First-principles data

Formula & System & Functional & Remark & Result \\
\hline
polar Pca2₁ phase of ZrO$_2$ with 6.25 cat.% Mn and compensating vacancies on 3.12% of O sites & stress-free boundary conditions, one quasirandom Zr$_{30}$Mn$_2$O$_{62}$ simulation cell, whole-cell polarization switching that swaps polar and spacer layers & DFT-LDA & not checked against measurements & ferroelectric switching barrier 46.9 meV per formula unit; energy of the switched state relative to the initial state, with the dopant sites unchanged 41.2 meV per formula unit; ½ΔP on switching, c-axis component 49.7 μC/cm² \\
wurtzite AlN with 8.33% Zn on the cation sublattice and 8.33% O on the anion sublattice & 0 GPa, one Al$_{44}$Zn$_4$N$_{44}$O$_4$ quasirandom supercell, spatially uniform +P to −P switching through P6_3/mmc & r2SCAN+rVV10 & not checked against measurements & ferroelectric switching barrier 225.7 meV per formula unit; energy of the switched state relative to the initial state, with the dopant sites unchanged 8.5 meV per formula unit \\
wurtzite AlN co-doped with Zn (16.7% of cation sites) and V (8.33% of cation sites) & zero stress, one Al$_{36}$Zn$_8$V$_4$N$_{48}$ SQS supercell, best unconstrained minimum-energy path found for switching 48 f.u. & r2SCAN+rVV10 & not checked against measurements & ferroelectric switching barrier 89.0 meV per formula unit \\
cation–anion codoped Pca2₁ Hf$_{0.5}$Zr$_{0.5}$O$_2$ (V on 12.5% of cation sites, N on 6.25% of anion sites) & zero stress, one Hf$_{14}$Zr$_{14}$V$_4$O$_{60}$N$_4$ SQS supercell, best unconstrained minimum-energy path found for switching 32 f.u. & HSE06 on r2SCAN+rVV10 geometries & not checked against measurements & ferroelectric switching barrier 49.7 meV per formula unit \\
polar o-HfO$_2$ with 3.12% of the cations replaced by Te & zero stress, one Hf$_{31}$TeO$_{64}$ SQS supercell, best unconstrained minimum-energy path found for switching 32 f.u. & DFT-LDA & not checked against measurements & ferroelectric switching barrier 62.6 meV per formula unit \\
polar orthorhombic (Pca21) ZrO2 with Y on 12.5% of the cation sites and Mo on 6.25% of the cation sites & stress-free, one quasi-random Zr26Y4Mo2O64 cell, uniform polarization reversal with the polar and spacer layers swapping roles & r2SCAN+rVV10 & not checked against measurements & ferroelectric switching barrier 17.1 meV per formula unit; energy of the switched state relative to the initial state, with the dopant sites unchanged 5.2 meV per formula unit; ½ΔP on switching, c-axis component 46.7 μC/cm² \\
cation–anion codoped Pca2₁ HfO$_2$ (Sc on 6.25% of cation sites, F on 3.12% of anion sites) & stress-free boundary conditions, one quasirandom Hf$_{30}$Sc$_2$O$_{62}$F$_2$ simulation cell, whole-cell polarization switching that swaps polar and spacer layers & DFT (PBEsol) & not checked against measurements; another path to the same state is lower & ferroelectric switching barrier 99.8 meV per formula unit \\
polar Pca2₁ phase of Hf$_{0.5}$Zr$_{0.5}$O$_2$ with 6.25 cat.% Gd and compensating vacancies on 1.56% of O sites & (001) film, +1% biaxial strain, Hf$_{15}$Zr$_{15}$Gd$_2$O$_{63}$ SQS cell, homogeneous polarization switching via the tetragonal phase & DFT-LDA & not checked against measurements; the tetragonal structure is no minimum here, so the path may pass by others & ferroelectric switching barrier 48.6 meV per formula unit; energy of the switched state relative to the initial state, with the dopant sites unchanged 18.3 meV per formula unit; ½ΔP on switching, c-axis component 48.5 μC/cm² \\
ferroelectric orthorhombic (Pca2_1) Hf$_{0.25}$Zr$_{0.75}$O$_2$ with 1.56% uncompensated oxygen vacancies (per O site) & stress-free boundary conditions, one quasirandom Zr$_{24}$Hf$_8$O$_{63}$ simulation cell, whole-cell polarization switching that swaps polar and spacer layers & r2SCAN+rVV10 & not checked against measurements & ferroelectric switching barrier 50.9 meV per formula unit; energy of the switched state relative to the initial state, with the dopant sites unchanged 8.5 meV per formula unit; ½ΔP on switching, c-axis component 54.4 μC/cm² \\
B-substituted wurtzite Al$_{0.75}$Sc$_{0.25}$N (8.33% cation-site substitution) & (0001) film, in-plane biaxial strain -1%, a single quasi-random Al$_{32}$Sc$_{12}$B$_4$N$_{48}$ configuration, best (lowest) unconstrained path found for reversing P in 48 f.u. & HSE06 on r2SCAN+rVV10 geometries & not checked against measurements & ferroelectric switching barrier 58.2 meV per formula unit \\
polar o-HfO$_2$ with 6.25% of the cations replaced by Ti & (001) film, -1% biaxial strain, Hf$_{30}$Ti$_2$O$_{64}$ SQS cell, homogeneous polarization switching via the tetragonal phase & DFT-LDA & not checked against measurements & ferroelectric switching barrier 83.9 meV per formula unit; energy of the switched state relative to the initial state, with the dopant sites unchanged 2.0 meV per formula unit; ½ΔP on switching, c-axis component 60.6 μC/cm² \\
Sc-substituted wurtzite AlN (25% cation-site substitution) & biaxially strained (-1%) (0001) film, single Al$_{36}$Sc$_{12}$N$_{48}$ SQS, coherent polarization reversal through the layered hexagonal phase & DFT (PBEsol) & not checked against measurements & ferroelectric switching barrier 312.2 meV per formula unit; energy of the switched state relative to the initial state, with the dopant sites unchanged 3.4 meV per formula unit \\
polar orthorhombic (Pca21) ZrO2 with Gd on 3.12% of the cation sites and Nb on 3.12% of the cation sites & stress-free, one quasi-random Zr30GdNbO64 cell, uniform polarization reversal with oxygen crossing the cation planes, through Pbcm & r2SCAN meta-GGA & not checked against measurements & ferroelectric switching barrier 139.7 meV per formula unit; energy of the switched state relative to the initial state, with the dopant sites unchanged 0.5 meV per formula unit; ½ΔP on switching, c-axis component 68.1 μC/cm² \\
polar Pca2₁ phase of HfO$_2$ with 3.12 cat.% Mg and compensating vacancies on 1.56% of O sites & fully relaxed, one Hf$_{31}$MgO$_{63}$ SQS, uniform switching through the tetragonal P4_2/nmc structure & DFT-LDA & not checked against measurements & ferroelectric switching barrier 59.9 meV per formula unit; energy of the switched state relative to the initial state, with the dopant sites unchanged 9.0 meV per formula unit; ½ΔP on switching, c-axis component 52.8 μC/cm² \\
polar Pca2₁ phase of HfO$_2$ with 6.25 cat.% Ca and compensating vacancies on 3.12% of O sites & no applied stress, one quasirandom Hf$_{30}$Ca$_2$O$_{62}$ supercell, single-domain homogeneous reversal, Pbcm-mediated, O crossing from one side of the cation planes to the other & HSE06 on r2SCAN+rVV10 geometries & not checked against measurements & ferroelectric switching barrier 178.7 meV per formula unit \\
Y-substituted wurtzite Al$_{0.75}$Sc$_{0.25}$N (16.7% cation-site substitution) & (0001) film, in-plane biaxial strain +2%, a single quasi-random Al$_{28}$Sc$_{12}$Y$_8$N$_{48}$ configuration, best (lowest) unconstrained path found for reversing P in 48 f.u. & HSE06 on r2SCAN+rVV10 geometries & not checked against measurements & ferroelectric switching barrier 35.1 meV per formula unit \\